vacancy-compensated Mg-doped HfO$_2$ (monoclinic, P21/c) with 3.12% Mg on cation sites and 1.56% vacancies on O sites, clamped to the polar phase's (001) plane at 0% biaxial strain, in its own lowest orientation, one quasi-random Hf31MgO63 cell
functional: DFT-LDA
remark: not checked against measurements
relative energy with respect to the ferroelectric Pca2_1 film: -43.6 meV per formula unit

HfO$_2$ with the tetragonal P42/nmc structure, clamped to the polar phase's (111) plane at +1% biaxial strain, in its own lowest orientation
functional: r2SCAN meta-GGA
remark: the same calculation in r2SCAN+rVV10 missed its lab check
relative energy with respect to the ferroelectric Pca2_1 film: 78.3 meV per formula unit